{"compound": "rhombohedral LaNiCu2", "space_group": "R3m", "method": "HSE06", "remark": "doubtful: it includes the strain energy of another functional's geometry", "E_f [eV atom⁻¹]": -0.17}
{"compound": "tetragonal Fe5Co2Ni", "space_group": "I4/mmm", "method": "PBEsol+DMFT", "maximum long-time d-shell magnetic moment in the paramagnetic phase [μ_B]": 2.347, "largest unscreened (instantaneous) d-shell local moment [μ_B]": 2.642}
{"compound": "delafossite CuGaO2", "space_group": "R-3m", "system": "S substituting for O, 12.5% S", "method": "HSE06", "a-axis length [Å]": 3.058, "unit-cell parameter c [Å]": 17.68, "⟨d_NN⟩ (dopant site, 4-fold coordination) [Å]": 2.175, "ΔV_atom/V_atom [%]": 8.704}
{"compound": "MgNbCo2", "system": "thin film exposing the (110) face, ~11 Å thick, outermost Mg replaced by Ga", "method": "HSEsol", "average DOS within approximately ±0.2 eV of the Fermi level [states/eV per atom]": 0.368, "spin polarisation in the vicinity of the Fermi level [%]": 19.00, "largest atomic spin magnetic moment [μ_B]": 1.680}
{"compound": "InGaAl2N4", "space_group": "I-42m", "system": "Mg substituting for Al, 1 in 8", "method": "HSE06", "substitution energy [eV]": 3.67}
{"compound": "monoclinic CoCu2", "space_group": "P2/m", "system": "(001) surface, thickness t = 12.3 Å", "method": "HSEsol", "average DOS within approximately ±0.2 eV of the Fermi level [states/eV per atom]": 0.278, "spin polarisation in the vicinity of the Fermi level [%]": -24.84, "largest atomic spin magnetic moment [μ_B]": 2.178}
{"compound": "monazite-type strontium selenate", "system": "(001) surface, thickness t = 10.4 Å", "method": "LAK", "theoretical minimum vertical band gap [eV]": 4.677}
{"compound": "C54 titanium disilicide", "system": "point defect Li(Ti), 12.5% Li substitution", "method": "r²SCAN-L", "average DOS within approximately ±0.4 eV of the Fermi level [states/eV per atom]": 0.390}